CuAl3As2Se2 in P-4m2; DFT-r2SCAN; net magnetic moment 0.0 μB/atom
PtGeS in P213; DFT-HSE06; calculated least direct gap 1.94 eV; density 9.83 g/cm³; energy above competing phases 19 meV/atom